DFT results

PET-OMat-S (machine-learned potential) run on CoGePd5Si2 (Amm2) (remark: without LO-TO splitting) finished: highest Γ-point phonon frequency = 369 cm^-1
optB86b-vdW+U run on Cd2CoMgO4 (Cm) finished: net magnetization = 0.00 μB per atom
DFT-HSE06 run on Li2CuI3 (P-3m1) finished: calculated minimum vertical band gap = 2.897 eV
DFT-PBE run on marcasite-type As2Co finished: mean density of states in a window of roughly ±0.2 eV centred on E_F = 0.340 states/eV per atom
SevenNet-0 (machine-learned potential) run on CuNiSn2 (Pnnm) finished: formation energy from the elements = -0.15 eV per atom
DFT-PBEsol run on Fe2HgS4 (Fd-3m) finished: formation energy from the elements = -0.36 eV per atom
DFT-PBE run on Si2CrMo2N5 (R3m) (remark: not the ground state; doubtful: it includes the strain energy of another functional's geometry) finished: formation energy from the elements = -0.28 eV per atom
DFT-r2SCAN run on MoN2V (P-6m2), +2% isotropic strain within the (0001) plane finished: mean atomic volume = 9.6 Å^3/atom
DFT-PBE run on ferroelectric LiNbO3 (R3c) finished: cell parameter a = 5.186 Å, c-axis length = 14.01 Å, D_calc = 4.516 g/cm³, average distance from each atom to its closest neighbor = 1.924 Å, shortest Nb–neighbor distance in the first coordination shell = 1.885 Å, distance from niobium to the furthest atom in its first coordination sphere = 1.885 Å; vs lab value: a = 5.148 Å (trigonal, single crystal), density 4.64 g/cm³ (trigonal 3m, single crystal)
r2SCAN+D3(BJ) run on CuO4Zn3 (Cm) finished: calculated VBM–CBM gap = 0.00 eV
DFT-PBEsol run on Al2PtTi (Fm-3m), under 4.5 GPa finished: net magnetization = 0.53 μB per atom
PET-OMat-S (machine-learned potential) run on GaS, 2D form, -0.8% in-plane uniaxial strain perpendicular to the shortest lattice vector finished: lowest Γ-point phonon frequency excluding acoustic modes (imaginary reported as negative) = 67.71 cm^-1
DFT (LDA) run on Se5TaV (Pm) (remark: doubtful: the gap is so narrow that the bands may be inverted) finished: electron effective mass m* = 1.52 m₀
MACE-MPA-0 (machine-learned potential) run on CdPbS4Sn2 (C2/m), -1.5% isotropic strain within the (100) plane finished: strain energy = 1.968 meV per atom, average in-plane stress (tensile positive) = -0.830 GPa
DFT (LDA) run on NbSi4W (C2/m) finished: mean density of states in a window of roughly ±0.2 eV centred on E_F = 0.258 states/eV per atom
DFT-PBEsol run on In3Ru (P42/mnm), +3% uniaxial strain parallel to [001] (remark: doubtful: the gap is so narrow that the bands may be inverted) finished: directionally averaged hole effective mass (harmonic mean) = 0.315 m₀
DFT-PBEsol run on InN2Sc (Cm), cell parameters taken from InGaN2 finished: electron effective mass m* = 0.35 m₀
PBE+D3(BJ) run on MoSe6Te2W3 (Pmm2) finished: mean atomic volume = 20.9 Å^3/atom
DFT-PBEsol run on AgAu6RbS4 (Cm) finished: directionally averaged hole effective mass (harmonic mean) = 1.761 m₀
DFT-PBE run on Bi2SnTe4 (I-4m2), under 4 GPa finished: mean atomic volume = 32.8 Å^3/atom
MACE-MPA-0+D3(BJ) (machine-learned potential) run on O4SiTi (I41md) finished: formation energy from the elements = -3.00 eV per atom
r2SCAN+rVV10 run on Ge2S5Sc2 (P-3m1) finished: electron effective mass m* = 0.41 m₀
SevenNet-l3i5 (machine-learned potential) run on MoO5Zr (I4mm), under 12 GPa finished: mean atomic volume = 15.8 Å^3/atom
DFT-PBEsol run on In5BP6 (Cm) finished: average of the 4 shortest interatomic distances from the In site = 2.542 Å
DFT-PBEsol run on HfSe8Zr3 (R-3m), under +3.6% shear between [0001] and [1-100] finished: calculated VBM–CBM gap = 0.00 eV
DFT-PBE run on Ce2ScLuO6 (P3m1) finished: maximum local spin moment = 0.921 Bohr magnetons
PBE+D3(BJ) run on Ga2In2SSe3 (P3m1), -3% isotropic strain within the (0001) plane finished: cell parameter a = 3.738 Å, c-axis length = 16.51 Å, D_calc = 5.302 g/cm³, average distance from each atom to its closest neighbor = 2.513 Å, shortest S–neighbor distance in the first coordination shell = 2.394 Å, distance from sulfur to the furthest atom in its first coordination sphere = 2.394 Å
DFT-PBE run on Ir2NiPtSi4 (Pm), +4.5% uniaxial strain parallel to [001] finished: cell parameter a = 5.414 Å, unit cell dimension b = 3.395 Å, c-axis length = 6.283 Å, D_calc = 10.79 g/cm³, average distance from each atom to its closest neighbor = 2.407 Å, shortest Pt–neighbor distance in the first coordination shell = 2.429 Å
DFT (LDA) run on Fe3Ni3Pt (R3m), +1.2% isotropic strain within the (0001) plane finished: net magnetization = 1.47 μB per atom
SCAN run on BiFe2O6Ti (R3) (remark: not the ground state) finished: mean density of states in a window of roughly ±0.2 eV centred on E_F = 0.459 states/eV per atom, spin polarisation near the Fermi level = -100 %, maximum local spin moment = 3.913 Bohr magnetons
DFT-PBEsol run on Al6GaP7 (Cm) (remark: doubtful) finished: electron effective mass m* = 0.32 m₀
SevenNet-l3i5 (machine-learned potential) run on Al3As6GaIn2 (Cm), +2% isotropic strain within the (010) plane finished: mean atomic volume = 26.3 Å^3/atom